DFT results

Task: estimate the r²SCAN+rVV10//rev-vdW-DF2 result for an adlayer of (CH3)3CN on Al-terminated Al3Ta(110) (1.4 nm² cell) (remark: not checked against measurements; the surface itself rearranges; may be far too high, as forms that rebuild the surface were set aside).
Answer: adsorbate formation energy, averaged over all adsorbates at 5.0/nm², with respect to CH4(g), NH3(g) and H2(g) 3.60 eV

Q: What does optB88-vdW//rev-vdW-DF2 give for carbon adatom layer on the NiSi(111) surface exposing both nickel and silicon (supercell area of 1.16 nm²) (remark: not checked against measurements; lies above a mixture of thinner and denser layers in rev-vdW-DF2)?
A: The mean energy of formation per adsorbate from CH4(g) and H2(g) at 3.5 per nm² is 2.02 eV.